Simulation summary

LaScLu2S6 in Pmn21 / HSE12s (remark: doubtful: it includes the strain energy of another functional's geometry) / mixing enthalpy with respect to Pnma LaLuS3 and Pnma ScLuS3 5.615 meV/atom